Computed values

At the ωB97M-V//r2SCAN+rVV10 level, ZnMe2 adsorbed on bare amorphous InGaZnO4 (coverage 0.86 per nm², intact) (remark: not checked against measurements; one small patch, and a learned potential made the glass; at best metastable, as a reacted form is lower in r2SCAN+rVV10) shows an adsorption energy (negative if bound) of -1.24 eV. At the CCSD(T)-corrected RPA+rSE//r2SCAN+rVV10 level, HfCl4 adsorbed on silicon (100)-(2×1) terminated with one Br per dimer atom (coverage 0.85 per nm², intact) (remark: not checked against measurements) shows an adsorption energy (negative if bound) of -0.38 eV. According to optB88-vdW//rev-vdW-DF2, N2* on F-precovered Ru(0001), 11.8 F nm⁻² (1.02 nm² cell) (remark: the same calculation in rev-vdW-DF2 missed its lab check on clean surfaces) has an adsorption energy (negative if bound) of -0.41 eV and a change in adsorption energy from the clean surface (positive if weaker) of 0.32 eV. According to RPBE//rev-vdW-DF2, SiClF3 on Si-terminated MnP-type RhSi(011), axes b < a < c (remark: the same calculation in rev-vdW-DF2 missed its lab check) has an adsorption energy (negative if bound) of 0.16 eV and a formation energy (against HF(g), SiH4(g), HCl(g) and H2(g)) of -4.00 eV.